1. aqueous-phase reaction of F⁻ with the zirconium silicate model cluster Si(OH)₃–OZr(OH)₃ that breaks the Si–O bond, associative attack at 1 molar etchant, with 3 more water molecules included explicitly: LC-ωPBE-D3(BJ)/SMD//B3LYP-D4 (remark: this method missed its lab check; includes the metal's uptake of water; the metal may hold too few waters; forms with a further bridge, which can be much lower, were left out) ΔGRC relative to isolated reactants (T = 25 °C) -34.1 kJ/mol, G(TS1) − G(separated reactants) for Si–F formation at 25 °C 39.9 kJ/mol, free energy ΔG of the reaction intermediate referenced to infinitely separated reactants (adduct, 25 °C) 1.6 kJ/mol, Gibbs energy at 25 °C of the second transition state, where the silicon–oxygen bond breaks, referenced to infinitely separated reactants 26.7 kJ/mol, product-complex free energy at 25 °C, referenced to the free reactants 2.1 kJ/mol
2. N_O in low-density a-InGaZnO₄ (5.53 g/cm³), oxygen site, original nearest neighbors: Ga 1.85 Å, Zn 1.87 Å, Zn 1.97 Å: HISS (remark: a learned potential made the glass; not checked against measurements, and a related check on crystals missed; a single hole may be bound too weakly; one site in one model) effective U of the defect 1.30 eV
3. monoclinic hafnia, yttrium at the hafnium position, charge 0, spin 1/2, about C1 symmetry, nucleus: O with 3 Hf at 2.05 to 2.16 Å, 2.62 Å from the atom with the most spin: r²SCAN on HSE06 geometries (remark: a lower, rearranged state exists; in a test radical the isotropic part was over 25% off the all-electron value) isotropic ¹⁷O HFCC -19.6 MHz, anisotropic part b of the ¹⁷O hyperfine interaction (A∥ = a_iso + 2b) -17.9 MHz
4. bare Cu(100), tetrakis(ethylmethylamido)hafnium adsorbed, 1.01 nm² cell: RPBE//r²SCAN+rVV10 (remark: not checked against measurements; crowded by its periodic images) molecular adsorption energy (negative if bound) 1.67 eV
5. hydroxylated α-cristobalite SiO₂(101) (single silanols, 4.9 OH/nm²), C atom (in C2F4; bonded to 2 F and C, and to O of the surface) of reacted C2F4 (turned into C2HF4O (with OH from the slab, on Si)), θ = 0.61 nm⁻²: r²SCAN on r²SCAN+rVV10 geometries (remark: other products may be lower) initial-state Bader charge of C (no core hole) 1.82 e, Bader charge on core-ionised C, counting the hole's positive charge 0.75 e, ΔN_Bader of the adsorbate (core-hole state minus ground state, overestimates charge transfer) 0.73
6. the first transition state in the aqueous cleavage of the Si-Cl bond of Si(SiH3)3-Cl (a cluster model of silicon after a halogen's etch) by H3PO4, 3 further explicit waters, etchant at 1 mol/L, associative path; at this point: Si-O forms: ωB97M-V/SMD//B3LYP-D4 Si(central)–Cl(leaving) Wiberg index 0.56, IAO-derived charge of the silicon center 0.28 e, IAO atomic charge on the departing Cl atom -0.53 e, bond order (Wiberg) of the nascent Si–O bond 0.23
7. clean Co(0001), reaction AcOH → C2H3O2* + H* (by C-H scission; AcOH = acetic acid), surface cell area 0.84 nm²: r²SCAN+rVV10 (remark: not checked against measurements) ΔEr for forming the adsorbed products from the non-interacting reactants -0.96 eV
8. Langmuir–Hinshelwood step H₂* + F* → HF* + H* on the (110) surface of Mo precovered with 10.7 F per nm², supercell area of 1.12 nm²: harmonic transition-state theory on optB88-vdW//rev-vdW-DF2 (remark: the same calculation in rev-vdW-DF2 missed its lab check on clean surfaces' barriers; an adsorbed state may be short-lived; the layer rearranges into a higher form than its reference, and a lower one may exist; the layer has a lower arrangement that the search missed) log10 of the forward reaction rate per site in s⁻¹ at unit coverages and 200 °C 2.2, log10 of the forward reaction rate per site in s⁻¹ at unit coverages and 300 °C 4.1, log10 of the forward reaction rate per site in s⁻¹ at unit coverages and 400 °C 5.4